First-principles data

Formula  Symmetry  Case  Theory  Remark  Result  experiment
HfPdNi2Ge2  P4mm  -  SevenNet-l3i5 (machine-learned potential)  -  lowest q = 0 optical phonon frequency ν_opt (minus sign if imaginary) 61.35 1/cm  -
gamma-gallium selenide  No. 160  under biaxial strain of -1% in the (0001) plane  PBE+D3(BJ)  -  unit-cell parameter a 3.742 Å; c lattice constant 23.95 Å; mass per unit volume 5.101 g/cm³; average distance from each atom to its closest neighbor 2.461 Å; shortest bond length from Ga to its first coordination sphere 2.449 Å; distance from Ga to its farthest first-shell neighbor 2.473 Å  unstrained GaSe (hexagonal, layered): density = 5.03 g/cm³; unstrained GaSe (γ (3R), R3m): a = 3.755, c = 23.91 Å
InBN2  No. 59  -  optB88-vdW  -  electron effective mass 0.24 m_e  -
VInCd2O6  No. 12  -  GGA-PBEsol  -  unit-cell parameter a 9.367 Å; b-axis lattice constant 5.565 Å; c lattice constant 5.405 Å; mass per unit volume 6.946 g/cm³; average distance from each atom to its closest neighbor 1.965 Å; conventional unit-cell parameter β 124.3 °  -
γ-silicon nitride  -  under biaxial strain of +1.5% in the (001) plane, other dimensions fixed  HSE06@PBE  -  computed energy band gap 4.49 eV  unstrained Si3N4 (γ, spinel, Fd-3m): band gap = 5.05 eV
WVN2  No. 166  10 GPa  DFT-LDA  doubtful  computed energy band gap 0.00 eV  -
Ba2ZrTiO6  Fm-3m  -  DFT-LDA  -  unit-cell parameter a 8.104 Å; mass per unit volume 6.362 g/cm³; average distance from each atom to its closest neighbor 2.158 Å  -
InAlPAs  Pmm2  -3% biaxial strain in the (001) plane  HSE06@PBE  -  computed energy band gap 1.51 eV  -
TlInPt  No. 216  at the lattice parameters of PtInAl  DFT-LDA  -  lowest q = 0 optical phonon frequency ν_opt (minus sign if imaginary) 159.9 1/cm  -
NiPtCoRu  No. 47  -  GGA-PBEsol  -  enthalpy of formation 0.10 eV per atom  -
SnZrS4  -  isolated sheet  GGA-PBE  -  E_vac − E_VBM 6.60 eV  -
cubic SrHfO3  Pm-3m  -  SCAN  -  computed energy band gap 4.25 eV  band gap = 6.1 eV (cubic perovskite)
manganese telluride  No. 36  -  vdW-DF2  -  largest local magnetic moment (spin contribution) 4.206 μB  MnTe (NiAs type, P63/mmc): ordered moment = 5 μB (for Mn)
Zr2LaNaO6  No. 123  -  PBEsol+U  doubtful  orientationally averaged effective hole mass (harmonic average) 1.642 m_e  -
yttrium oxytelluride  No. 139  under biaxial strain of +2% in the (001) plane, other dimensions fixed  r²SCAN  -  orientationally averaged effective hole mass (harmonic average) 0.461 m_e; ΔE vs. the undeformed cell 10.92 meV/atom; average in-plane stress (σxx + σyy)/2 (tensile > 0) 4.426 GPa  -
GaMoAs  No. 107  under biaxial strain of -0.8% in the (110) plane  GGA-PBEsol  -  unit-cell parameter a 3.271 Å; c lattice constant 8.264 Å; mass per unit volume 9.035 g/cm³; average distance from each atom to its closest neighbor 2.630 Å; shortest bond length from Mo to its first coordination sphere 2.612 Å; distance from Mo to its farthest first-shell neighbor 3.271 Å  -
SnGe2SiO8  No. 35  -  DFT-LDA  -  K0 253 GPa  -
BaVO2S  Pmm2  -  rev-vdW-DF2  -  DOS within ~0.2 eV of EF 0.406 states/eV per atom; DOS spin polarization near EF 74.30 %; largest local magnetic moment (spin contribution) 0.727 μB  -
GaInSc3N5  No. 8  under biaxial strain of -2.4% in the (001) plane  GGA-PBEsol  -  unit-cell parameter a 10.23 Å; b-axis lattice constant 3.085 Å; c lattice constant 7.747 Å; mass per unit volume 5.948 g/cm³; average distance from each atom to its closest neighbor 2.148 Å; shortest bond length from Sc to its first coordination sphere 2.133 Å  -
RuVO4  Cmmm  -  GGA-PBE  -  DOS within ~0.2 eV of EF 0.632 states/eV per atom  -
AlScYN3  No. 44  -  GGA-PBEsol  -  atomic volume 11.4 Å3/atom  -
ZnCdCa2O4  No. 123  -  GGA-PBEsol  -  enthalpy of formation -2.08 eV per atom  -
MoSiC2  P3m1  -  GGA-PBEsol  -  DOS within ~0.2 eV of EF 0.404 states/eV per atom  -
Al5Mo  No. 182  uniaxial strain ∥ [0001]: +1%  r²SCAN  -  DOS within ~0.4 eV of EF 0.185 states/eV per atom; ΔE vs. the undeformed cell 1.321 meV/atom; uniaxial normal stress (compression negative) 2.707 GPa  -